cubic Sr₂NiZrO₆ (Fm3̄m, cubic)
functional: r2SCAN+U
energy separation between the two highest valence bands: 0.00 eV

monoclinic C₁₄H₁₂FNO₂ (Pc, monoclinic)
functional: r2SCAN+rVV10
energy separation between the two highest valence bands: 0.00 eV

tetragonal Tl₂SeBr₂Cl₄ (I4/m, tetragonal)
functional: r2SCAN+rVV10
energy separation between the two highest valence bands: 0.09 eV

rhombohedral Al₂SnO(BO₃)₂ (R32, rhombohedral)
functional: r2SCAN
energy separation between the two highest valence bands: 0.78 eV

Sr3Si8P14 (P21/c)
functional: r2SCAN
energy separation between the two highest valence bands: 0.20 eV

monoclinic SrPb₂O₂Te (P2₁/m, monoclinic)
functional: r2SCAN+rVV10
energy separation between the two highest valence bands: 0.00 eV

triclinic Er₆NiI₁₀ (P1̄, triclinic)
functional: r2SCAN+rVV10
energy separation between the two highest valence bands: 0.09 eV

rhombohedral NaCd₄P₃ (R3̄m, rhombohedral)
functional: r2SCAN
energy separation between the two highest valence bands: 0.00 eV

rhombohedral LiYSeS (R3m, rhombohedral)
functional: r2SCAN
energy separation between the two highest valence bands: 0.00 eV

orthorhombic Cs₂LiLa(BO₃)₂ (Pbcm, orthorhombic)
functional: r2SCAN
energy separation between the two highest valence bands: 0.00 eV

monoclinic SrSnO₃ (C2/m, monoclinic)
functional: r2SCAN
energy separation between the two highest valence bands: 0.16 eV

tetragonal PdSe (P4₂/mbc, tetragonal)
functional: r2SCAN
energy separation between the two highest valence bands: 0.00 eV

monoclinic Ag₃TaO₄ (C2/c, monoclinic)
functional: r2SCAN
energy separation between the two highest valence bands: 0.14 eV

orthorhombic Y₃ScS₆ (Pnnm, orthorhombic)
functional: r2SCAN
energy separation between the two highest valence bands: 0.06 eV

TlBeSbCl6 (P3)
functional: r2SCAN+rVV10
energy separation between the two highest valence bands: 0.12 eV

LaZn3N3 (P63/mmc)
functional: r2SCAN
energy separation between the two highest valence bands: 0.00 eV